DFT results

compound  symmetry  theory  interlayer sliding barrier [meV/Å²]  interlayer sliding barrier (at the harder gap if there are two) [meV/Å²]
InSiS₃  P3̄1m  optB86b-vdW  1.22  1.22
NaSn₂As₂  R3̄m  r²SCAN+rVV10  18.84  18.84
P₂S₃ (diphosphorus trisulfide)  P2₁/c  r²SCAN+D3  4.53  4.53
orthorhombic silicon diarsenide  Pbam  r²SCAN+D4  0.72  0.72